DFT results

Compound	Case	Theory	Remark	Segregation energy from its most stable site in bulk Cu (negative if bound) (most stable site) [eV]
Al solute at the Σ9 (114)[1-10] STGB in fcc Cu	solute coverage 0.92 atoms/nm²	DFT (r2SCAN)	this method missed its lab check; a lower structure may exist	-0.09